DFT (PBEsol) predicts that layered lithium niobite (+2% biaxial strain in the (0001) plane) has a (0001) out-of-plane strain of -0.665 %.
rev-vdW-DF2 predicts that 2H-WSe2 (P63/mmc) (+1.5% biaxial strain in the (0001) plane) has a (0001) out-of-plane strain of -0.668 %.
DFT (PBEsol) predicts that In2Ga2AlAs5 (R3m, #160) (+1% biaxial strain in the (0001) plane) has a (0001) out-of-plane strain of -0.547 %.
DFT (PBEsol) predicts that Zr3Si3N8 (R3) (-2.4% biaxial strain in the (0001) plane) has a (0001) out-of-plane strain of 1.359 %.
DFT (PBE) gives Ag6TeSe5 (P3m1) (-1.5% biaxial strain in the (0001) plane) a (0001) out-of-plane strain of 1.021 %.
PBE+D3(BJ) predicts that TaWS2Se2 (P3m1, #156) (+3% biaxial strain in the (0001) plane) has a (0001) out-of-plane strain of -0.819 %.
rev-vdW-DF2 gives hexagonal boron nitride (-0.75% biaxial strain in the (0001) plane) a (0001) out-of-plane strain of -0.112 %.
DFT (PBE) predicts that hexagonal caesium magnesium chloride (-4.5% biaxial strain in the (0001) plane) has a (0001) out-of-plane strain of 0.839 %.
DFT (PBEsol) predicts that CoPt2Ni (P3m1) (+1.5% biaxial strain in the (0001) plane) has a (0001) out-of-plane strain of -1.330 %.
DFT (PBEsol) gives Ru4GeSi3 (R3, #146) (+1.5% biaxial strain in the (0001) plane) a (0001) out-of-plane strain of -0.926 %.
DFT (PBE) predicts that holmium diboride (P6/mmm, #191) (+2% biaxial strain in the (0001) plane) has a (0001) out-of-plane strain of -0.778 %.
DFT (PBE) gives GeSi5C5Sn (P3m1) (-1% biaxial strain in the (0001) plane) a (0001) out-of-plane strain of 0.357 %.
DFT (PBEsol) predicts that beta-Ge3N4 (P63/m) (-0.5% biaxial strain in the (0001) plane) has a (0001) out-of-plane strain of 0.237 %.
r2SCAN meta-GGA gives TaWMoN3 (R3, #146) (+4.5% biaxial strain in the (0001) plane) a (0001) out-of-plane strain of -2.513 %.
DFT (PBE) predicts that GaVC2 (P3m1, #156) (+1% biaxial strain in the (0001) plane) has a (0001) out-of-plane strain of -0.847 %.
DFT (PBE) gives HfZrTi2N4 (R3m, #160) (+1% biaxial strain in the (0001) plane) a (0001) out-of-plane strain of -0.755 %.
rVV10 gives GeSc2Se2Te2 (R3m, #160) (+3% biaxial strain in the (0001) plane) a (0001) out-of-plane strain of -2.200 %.
DFT (PBE) gives magnesium metasilicate (R3c, #161) (-1.2% biaxial strain in the (0001) plane) a (0001) out-of-plane strain of 0.674 %.
DFT (PBE) gives Sc5Al2N7 (R-3m, #166) (+1.5% biaxial strain in the (0001) plane) a (0001) out-of-plane strain of -0.552 %.
DFT (PBEsol) predicts that NaNbO3 (R3c) (+1.6% biaxial strain in the (0001) plane) has a (0001) out-of-plane strain of -1.011 %.
DFT (PBEsol) gives MgZn3O4 (P3m1, #156) (-1.2% biaxial strain in the (0001) plane) a (0001) out-of-plane strain of 1.249 %.
DFT (PBE) gives MnFe2Ni9 (P-3m1, #164) (+1.5% biaxial strain in the (0001) plane) a (0001) out-of-plane strain of -0.817 %.
DFT (PBEsol) gives delafossite silver indium oxide (R-3m, #166) (+1% biaxial strain in the (0001) plane) a (0001) out-of-plane strain of -0.572 %.
DFT (PBEsol) predicts that MgZnO2 (P3m1, #156) (-1.2% biaxial strain in the (0001) plane) has a (0001) out-of-plane strain of 0.895 %.